DFT results

[PBEsol] NbZrLaO6 [P-31c, No. 163]: ΔHf = -3.24 eV atom⁻¹
[HSE06] Pt6Mn5Al [C2/m] (remark: not the ground state): density of electronic states g(E) within roughly 0.4 eV on either side of the Fermi level = 0.332 states/eV per atom, spin polarization near EF = -20.08 %, largest on-site spin moment = 4.272 Bohr magnetons
[HSE12s] Ta4SnC2As [P-6m2], +2.4% biaxial strain in the (0001) plane: theoretical energy gap = 0.00 eV
[r²SCAN+rVV10] hexagonal palladium silicide, +1% biaxial strain in the (10-10) plane: density of electronic states g(E) within roughly 0.2 eV on either side of the Fermi level = 0.202 states/eV per atom, E(ε) − E(0) = 1.300 meV atom⁻¹, avg. in-plane stress (+ = tension) = 1.443 GPa
[MACE-MPA-0 (machine-learned potential)] Al4Te3O3 [Cm]: Voigt–Reuss–Hill shear modulus = 19.96 GPa, Young's modulus E in the Hill approximation = 52.77 GPa, Poisson's ratio (Voigt–Reuss–Hill average) = 0.322, longitudinal sound speed in the polycrystalline material = 4.332 km/s, shear sound speed (polycrystalline) = 2.220 km/s, Debye temperature (elastic) = 263.9 K
[HSE06] Al2CuPtTi2 [P-6m2, No. 187], -2.4% uniaxial strain along [1-100]: volume = 14.8 Å^3/atom
[r2SCAN] C8H8I4 [P2_1/c, No. 14], +2% uniaxial strain along [010]: direction-averaged hole mass mh (harmonic mean) = 1.322 m₀
[PBEsol] PbHfSr2Se6 [P4mm, No. 99]: ΔHf = -1.00 eV atom⁻¹